Cd2MgZnS2Se2 [No. 42]; r²SCAN (remark: doubtful: it includes the strain energy of another functional's geometry); enthalpy of mixing ΔH_mix from the Pmm2 end members CdZnSSe and CdMgSSe: 0.937 meV per atom